Q: What does GGA-PBE give for orthorhombic W3MoSi8 (Cmmm, #65)?
A: The average volume per atom is 13.7 Å³ per atom.

Q: What does GGA-PBEsol give for Bi_Ge (site 2 of 7) in trigonal Ge7C (P3m1, #156) (14.3% Bi)?
A: The lattice parameter a is 3.961 Å, the c-axis length is 13.14 Å, the mean dopant-site bond length (CN = 4) is 2.734 Å and the ΔV_atom/V_atom is 10.92 %.

Q: What does GGA-PBE give for Al_Hf (q = 0) in rhombohedral BaHfAl4 (R3m, #160) (under +1% of biaxial strain in the (111) plane, 24-atom cell)?
A: The average outward breathing displacement of the defect's nearest neighbours is 0.057 Å and the displacement d_max of the most displaced host atom is 0.417 Å.

Task: estimate the GGA-PBEsol result for rhombohedral NaBiTe2 (R-3m, #166).
Answer: calculated electronic band gap 0.98 eV

Task: estimate the GGA-PBE result for Ti substituting for Sc (site 3 of 3) in ScAlN2 (Cm) (1 in 6) (remark: doubtful: the moment doesn't fit the electron count, so bands are partly filled on this k-mesh).
Answer: net spin magnetization integrated over the cell 0.889 Bohr magnetons and largest atomic spin magnetic moment 0.311 Bohr magnetons

Q: What does MACE-MPA-0 (machine-learned potential) give for MoGeSi (Cmcm)?
A: The average volume per atom is 14.5 Å³ per atom.

Task: estimate the PET-MAD-S 1.6 (machine-learned potential) result for trigonal Zn2SeTe (P3m1, #156).
Answer: enthalpy of formation -0.70 eV/atom

Q: What does GGA-PBE give for a (111) slab of cubic LaIn3 (Pm-3m, #221) (5.5 Å film)?
A: The work function is 3.39 eV.

Q: What does MS2 give for a (10-10) slab of trigonal Hf2TiCN2 (P-3m1, #164) (8.3 Å film) (remark: doubtful: it includes the strain energy of another functional's geometry)?
A: The γ_surf is 2.98 J/m².

Q: What does PET-OMat-S (machine-learned potential) give for Ag3PtAu2 (C2)?
A: The Voigt–Reuss–Hill shear modulus is 29.89 GPa, the Hill-averaged Young's modulus is 83.10 GPa, the highest Γ-point phonon frequency of the simulation cell is 165.1 cm⁻¹, the Ag2Au–Pt2Au mixing energy (C2/c endmembers as reference) is -11.97 meV atom⁻¹, the ν_VRH is 0.390 and the polycrystalline longitudinal elastic wave velocity vl is 3.370 km s⁻¹.

Q: What does r2SCAN+D3(BJ) give for 2H-SnS2?
A: The average volume per atom is 23.0 Å³ per atom.

Measurements on Bi2Te3 (R-3m) find an electron affinity of 5.2 eV.
Q: What does HSE give for a 2D sheet of rhombohedral Bi2Te3 (R-3m, #166) (1 layer)?
A: The electron affinity is 4.25 eV.

Q: What does WC give for cubic TaNb3 (Fm-3m, #225)?
A: The electronic DOS in a window of about ±0.2 eV centered on the Fermi energy is 1.509 states/eV per atom and the ⟨vF⟩ is 5.223 10⁵ m/s.

Q: What does revPBE give for MgYLu (C2)?
A: The electronic DOS in a window of about ±0.4 eV centered on the Fermi energy is 1.278 states/eV per atom.

Task: estimate the GGA-PBE result for TaNbRu2 (P4/mmm).
Answer: lattice parameter a 3.055 Å, c-axis length 6.891 Å, D_calc 12.29 g/cc, avg. NN distance rNN 2.725 Å and minimum atomic pair distance r_min 2.686 Å

In the lab, ZrN (Fm-3m) shows a work function of 3.9 eV.
Q: What does GGA-PBE give for the (110) surface of rock-salt ZrN (Fm-3m) (9.8 Å film)?
A: The work function is 2.77 eV.